Formula, Symmetry, System, Functional, Remark, Energy of substitution [eV]
ordered Sr₀.₅Ca₀.₅NbO₃, I-42m, "Mg_Ca, site fraction 1/4", PET-MAD-S 1.6 (machine-learned potential), -, 2.20
Ti₃WZn₂, P4/mmm, "Au_Zn, site fraction 1/8", LDA, doubtful: it includes the strain energy of another functional's geometry, -0.51
Sn₂GeSi₉, P1, "In_Sn (next to 2 Ge and 2 Si), site fraction 1/4", rev-vdW-DF2, doubtful: it includes the strain energy of another functional's geometry, 0.30
LaYGeSe, R3m, "P substituting for Ge, 1 in 7", HSE06, doubtful: it includes the strain energy of another functional's geometry, -2.03